Simulation summary

Ta3B4 (Immm) / RPBE (remark: not checked against measurements) / product ρλ of resistivity and mean free path (constant mean free path, along a) 9.03 ×10⁻¹⁶ Ω m² / product ρλ of resistivity and mean free path (constant mean free path, along b) 11.0 ×10⁻¹⁶ Ω m² / product ρλ of resistivity and mean free path (constant mean free path, along c) 12.7 ×10⁻¹⁶ Ω m² / product ρλ of resistivity and mean free path (constant mean free path, averaged over directions) 10.7 ×10⁻¹⁶ Ω m²